First-principles data

1. Pbcn-phase Hf<sub>0.5</sub>Zr<sub>0.5</sub>O<sub>2</sub>, stress-free, one quasi-random Hf16Zr16O64 cell: HSE06 on r2SCAN+rVV10 geometries (remark: not checked against measurements) highest occupied energy level vs. that of the polar Pca2_1 polymorph, aligned on the anions -0.43 eV, E<sub>CBM</sub> − E<sub>CBM</sub>(polar Pca21 phase), aligned at the anions 0.15 eV
2. non-crystalline InGaZnO<sub>4</sub>, Zn atom (neighbours O at 1.86, 2.07 and 2.10 Å; H at 1.59 Å; nearest metal Ga at 2.72 Å; 1.59 Å from the defect) at interstitial H (charge -1; as H on metal; nearest metals Zn at 1.6 Å, Zn at 1.7 Å, Ga at 2.5 Å, Ga at 2.8 Å and In at 3.5 Å): HSE06 ΔSCF on r2SCAN geometries (remark: not checked against measurements; a learned potential made the glass; usually not the lowest form at this charge; includes a lasting rearrangement of the glass; without the cell's charged background, about 0.2 eV higher per unit of positive charge) Zn 2p BE shift vs. mean Zn BE of the defect-free film 0.49 eV
3. chlorine-passivated silicon (001) 2×1 surface at −1.5% strain parallel to the surface, reaction SiH4(g) + Cl* → H* + SiH3Cl(g) (exchange with a surface group; the two bonds swap partners) at a surface Si atom, 2.29 nm² cell: ωB97M-V//r2SCAN+rVV10 with a CCSD(T) cluster correction (remark: not checked against measurements; includes a rearrangement after desorption) E<sub>a</sub>,overall incl. desorption (largest energy increase from any state to a later one) 1.78 eV
4. clean (0001) facet of Ru, (cyclopentadienyl)tris(dimethylamido)hafnium adsorbed on a full inhibitor layer of butanoic acid (bound by nPrCOOH → C4H7O2* + ½ H2; 6.3 per nm²), less one molecule per cell,, 1.57 nm² cell: optB88-vdW//r2SCAN+rVV10 (remark: not checked against measurements) molecular adsorption energy, E(surface + molecule) − E(surface) − E(molecule) -0.83 eV
5. CHOH* → COH* + H* on the Si-terminated NiSi<sub>2</sub>(111) surface: r2SCAN+rVV10//rev-vdW-DF2 (remark: the same calculation in rev-vdW-DF2 missed its lab check) intrinsic activation energy of the surface step, from the adsorbed reactant 1.54 eV
6. α-PbO<sub>2</sub>-type TiO<sub>2</sub> with 1 Al and 1 P both substituting for Ti per 8 formula units, lowest arrangement found, stress-free, space group C2: r2SCAN+rVV10 (remark: not checked against measurements; the α-PbO2-type cell's phonons weren't tested) average distance from Ti to its bonded neighbors 1.938 angstrom, Ti-site ECoN 5.5, average distance from P to its bonded neighbors 1.719 angstrom, P-site ECoN 5.9, average distance from Al to its bonded neighbors 1.880 angstrom, Al-site ECoN 5.9
7. Lu,Nb-codoped polar orthorhombic HfO<sub>2</sub> (Pca2₁) with 6.25% Lu and 6.25% Nb on the cation sites, stress-free, one quasi-random Hf28Lu2Nb2O64 cell: DFT-HSE06 (remark: not checked against measurements) average high-frequency dielectric constant ε<sub>∞</sub> 4.48
8. O-deficient, Sc-doped monoclinic ZrO<sub>2</sub> (P21/c), 6.25% of cation sites holding Sc and 1.56% of O sites empty for charge neutrality, clamped to the polar phase's (001) plane at -2% biaxial strain, in its own lowest orientation, one quasi-random Zr30Sc2O63 cell: DFT (LDA) (remark: not checked against measurements) tr(ε^S)/3 (static, relative) 18.2, static κ normal to the film at fixed strain, long axis out-of-plane, 2-fold axis in-plane 15.7, average high-frequency dielectric constant ε<sub>∞</sub> 5.27, minimum principal static dielectric constant (clamped, constant strain) 15.6, intermediate principal value of the clamped static dielectric tensor 19.0, highest principal component of the static clamped-strain permittivity 20.0
9. the aqueous oxidation of the Ge-H bond of Ge(GeH3)2F-H (a cluster model of germanium) by H2O2, 3 further explicit waters, etchant at 1 mol/L, multistep oxidation: ωB97M-V/SMD//B3LYP-D4 (remark: this method missed its lab check; in ωB97M-V/SMD it lies below a neighboring minimum, so is no barrier from that side) Gibbs activation energy ΔG‡ of TS1 measured from the separate reactants (2 H transfers with formation of the Ge-O bond, 25 °C) 66.6 kJ mol⁻¹
10. CpTiCl3* + AlI<sub>2</sub>* → CpTiCl2* + AlClI<sub>2</sub>* on the Al-terminated γ-TiAl(110) surface: rev-vdW-DF2 (remark: this method missed its lab check; the saddle is only one stage's, and another may be higher; DFT didn't follow the whole path; further bonds break past the saddle) activation barrier from reactants adsorbed at infinite separation 0.22 eV
11. methylated amorphous SiO<sub>2</sub> with 2.8 Si-CH<sub>3</sub>/nm² and 1.4 OH/nm² (model of SiOCH), reaction [C4H10O3Si]H* + Ru(EtCp)2 → [C4H10O3Si]Ru(EtCp)* + EtCpH (Ru(EtCp)2 = bis(ethylcyclopentadienyl)ruthenium) at a full inhibitor layer of butyltrihydroxysilane (bound by Si(nBu)(OH)3 → SiC4H11O3* + H*; 2.8 per nm²), less one molecule per cell,, 1.45 nm² cell: r2SCAN+rVV10 (remark: an unconfirmed saddle; one patch of a glass that a learned potential made; the slab may have a lower form) H–C distance between the reacting atoms in the transition state 1.36 angstrom, Ru–O distance between the reacting atoms in the transition state 2.12 angstrom, O–H distance between the reacting atoms in the transition state 1.24 angstrom, shortest of the 5 reacting Ru–C distances at the transition state 2.23 angstrom, d(Ru–C)_TS, longest of 5 reacting pairs 3.06 angstrom
12. aqueous [GeCl4], tetrahedral, singlet: ωB97M-V/SMD//B3LYP-D4 with no outer waters Ge charge in Knizia's intrinsic atomic orbital scheme 1.07 e, mean partial charge per chlorine ligand in the intrinsic atomic orbital basis -0.27 e
13. tetragonal Sc<sub>3</sub>MgRu<sub>2</sub> in P4/mmm, r2SCAN structure: r2SCAN + SOC + Boltzmann transport with a constant relaxation time (remark: the same calculation in r2SCAN missed its lab check on Hall coefficients for a constant mean free path) low-field Hall coefficient R<sub>0</sub> for H ∥ a at T = 295 K 2.58 ×10⁻¹⁰ m³/C, low-field ordinary R<sub>H</sub> (295 K, H ∥ c) -0.070 ×10⁻¹⁰ m³/C, direction-averaged ordinary low-field Hall coefficient R<sub>H</sub> at 295 K (negative for electrons) 1.70 ×10⁻¹⁰ m³/C
14. gaseous SiH(NMe2), name: (dimethylamido)hydridosilicon: CCSD(T)//ωB97X-D3(BJ) (remark: not checked against measurements; more diffuse functions might bind the anion more; the ion is at best metastable) adiabatic EA 0.06 eV, E(neutral) − E(anion) at the anion's equilibrium geometry 0.21 eV
15. BCl<sub>3</sub> on the bare palladium (111) surface, coverage 0.95 per nm², intact: vdW-DF2 shortest B_ads–Pd_surf bond distance 2.15 angstrom
16. surface-bound Al(CH<sub>3</sub>CH(CH<sub>2</sub>)CH<sub>3</sub>)Br<sub>2</sub> on Al<sub>3</sub>Sc (111), Al/Sc-terminated: rev-vdW-DF2 longest C–C bond in the adsorbed species 1.54 angstrom
17. gaseous InH(OiPr)⁻, singlet, anion of: hydrido(isopropoxo)indium: ωB97X-D3(BJ) In(center)–H(ligand) distance 1.907 angstrom, interatomic distance d(In-O) 2.124 angstrom, H–In–O valence angle 93 °
18. isolated neutral P–Ar atom pair, lowest electronic state found, relative to the separate atoms: scalar-relativistic MP2 (remark: not checked against measurements) energy relative to the separated atoms at R = 1.6 Å 7.580 eV, energy relative to the separated atoms at R = 1.8 Å 4.255 eV, energy relative to the separated atoms at R = 2 Å 2.869 eV, energy relative to the separated atoms at R = 2.2 Å 2.202 eV, energy relative to the separated atoms at R = 2.4 Å 1.231 eV, energy relative to the separated atoms at R = 2.6 Å 0.664 eV
19. wurtzite AlN doped with 16.7% Lu on the cation sites, (0001) film at 0% biaxial strain, one quasi-random Al40Lu8N48 cell: r2SCAN+rVV10 (remark: this method missed its lab check) k<sub>t</sub>^2 11.1 %
20. OsO2 in Pa-3, r2SCAN structure: LAK + Boltzmann transport with a constant mean free path (remark: the same calculation in r2SCAN missed its lab check) 1/(e·abs(mean R<sub>H</sub>)) at 295 K 1.06 ×10²² cm⁻³, μ<sub>H</sub>/λ at 295 K (mean free path λ in nm) 3.93 cm²/Vs
21. alpha-alumina in R-3c, Mg–H complex (Mg<sub>Al</sub>–H<sub>i</sub>), charge -1, spin 1/2, about C3 symmetry, nucleus: Al with 6 O at 1.88 to 1.97 Å and 1 H at 1.91 Å, 1.91 Å from the atom with the most spin: r2SCAN on HSE06 geometries (remark: this charge is never the stable one) e²qQ/h of ²⁷Al 0.84 MHz, N↑ − N↓ in the atom's Voronoi cell 0.002 electrons
22. monoclinic zirconia in P2<sub>1</sub>/c, Cu on the Zr site, charge +2, spin 3/2, about C1 symmetry, nucleus: Zr with 7 O at 2.04 to 2.36 Å, 2.36 Å from the atom with the most spin: DD-PBE0 on HSE06 geometries (remark: hardly checked against measurements for such a metal; a lower, rearranged state exists; the ground state is unsure; the isotropic part is numerically unsure by about 3 MHz; the isotropic part lacks core polarization) isotropic component of the ⁹¹Zr hyperfine tensor 5.72 MHz
23. bare monoclinic HfO2(001), ordered monolayer of the sulfonic acid C18H38O3S (R-SO3H → RSO3* + H*, R = octadecyl, H* on a surface anion), 2.53 molecules per nm², 2 per cell: optB88-vdW on rev-vdW-DF2 geometries (remark: not checked against measurements; includes a rearrangement of the surface) reaction energy per molecule relative to the uncoated surface and gas-phase molecules (negative = favorable) -5.03 eV
24. Zn-substituted polar orthorhombic ZrO<sub>2</sub> with Zn on 6.25% of cation sites and 3.12% of the O sites vacant to compensate it, stress-free, one quasi-random Zr30Zn2O62 cell: r2SCAN+rVV10 calculated density 5.916 g/cm3, effective polar phonon frequency 287 1/cm
25. electron-impact ion-pair formation from gas-phase SiHBr giving SiH⁺ and Br⁻: PBE0-D3(BJ)//ωB97X-D3(BJ) (remark: not checked against measurements) thermochemical reaction threshold ΔE(0 K) 8.57 eV
26. amorphous Ta<sub>2</sub>O<sub>5</sub> surface bearing 4.7 OH per square nanometer, etch step *Ta + *OH + HF(g) → *Ta-F + H2O(g) (HF turning OH into H2O), at a site with one Ta that starts bonded to O at 1.88, O at 1.93, O at 1.98, O at 2.01, O at 2.02 and O at 2.14 Å, 1.27 nm² cell: r2SCAN+rVV10 (remark: one patch of a glass that a learned potential made; the surface is metastable, as it has a lower form) zero-point vibrational energy (ZPVE) correction to the pre-reaction adsorption energy 0.07 eV, zero-point contribution to ΔE<sub>rxn</sub> from separated reactants to separated products 0.07 eV
27. clean (111) facet of Cu, reaction AlHMe2 → AlHMe* + Me* (AlHMe2 = hydridodimethylaluminium), 0.88 nm² cell: r2SCAN+rVV10 d<sub>TS</sub>(Al–C) of the bond cleaved in the reaction 2.89 angstrom, lower bound on the saddle-point imaginary frequency 64 1/cm
28. wurtzite-type AlN with scandium on 33.3% of the cation sites, filling adjoining basal planes sequentially, stress-free, Al32Sc16N48 cell, uniform polarization reversal through the layered hexagonal structure: DFT-PBEsol (remark: the same calculation in r2SCAN+rVV10 missed its lab check; real films switch at far lower fields) intrinsic coercive field from the maximum slope of the switching path, forward 13.0 MV/cm, theoretical intrinsic coercivity from the steepest slope of the polarization-reversal path, backward 13.3 MV/cm
29. β-Si<sub>3</sub>N<sub>4</sub>(0001) surface with OH and NH densities of 6.0 and 6.0 nm⁻², respectively, HfI4 adsorbed, 1.50 nm² cell, gas at 10 Pa: transition-state theory on HSE06-D3(BJ)//r2SCAN+rVV10 (remark: not checked against measurements; includes a surface proton's move; the slab has a lower form) log10 θ<sub>eq</sub> of the intact molecule at 250 °C, neglecting reactions 0.0
30. Ti-site In in amorphous Ti<sub>42</sub>C<sub>17</sub>N<sub>41</sub>, mean over sites: DFT-r2SCAN (remark: not checked against measurements; a learned potential made the glass) substitutional formation energy referenced to bulk In and bulk Ti 5.07 eV
31. (31-43) twinning boundary in Zr (hcp): LAK + Landauer transport (remark: the same calculation in r2SCAN missed its lab check; may depend on the cell's size) Sharvin-corrected specific resistance 3.68 fΩ m², mean electron reflection probability 64.2 %, Landauer conductance per unit cross-sectional area 0.1742 ×10¹⁵ S/m²
32. electron-impact ion-pair formation from gas-phase NiFCl giving NiCl⁺ and F⁻: PBE0-D3(BJ)//ωB97X-D3(BJ) (remark: not checked against measurements) thermochemical reaction threshold ΔE(0 K) 10.51 eV